We ran r²SCAN+rVV10 on a single Ti adatom on Cu(100) under 3% of biaxial tension (remark: not checked against measurements) and found that its hopping barrier along the easiest diffusion direction is 0.411 eV and its surface exchange barrier is 0.521 eV.